Calculated properties

underdense amorphous InGaZnO4 of density 5.24 g/cm³, O atom (bonded to 2 In and 1 Zn; 3.50 Å from the defect) at interstitial H (charge +1; as a hydroxyl; nearest metals Ga at 2.3 Å, Zn at 2.6 Å, Zn at 2.8 Å, Ga at 3.3 Å and In at 3.5 Å) / LAK on r²SCAN geometries (remark: such values missed their lab check; a learned potential made the glass) / NQCC C_Q for ¹⁷O 4.62 MHz